Calculated properties

1. c-Si, substitutional Pt next to a F interstitial defect, charge 0, spin 1/2, about Cs symmetry, nucleus: Pt with 4 Si at 2.25 to 2.35 Å, part of the defect and with the most spin: r²SCAN on HSE06 geometries (remark: transition-metal guests' couplings missed their lab check; sensitive to the k-mesh; much of the isotropic part may be the PAW potential's error; the orbital term is left out, and may be large; in a test radical the isotropic part was over 25% off the all-electron value) isotropic ¹⁹⁵Pt hyperfine coupling a -477 MHz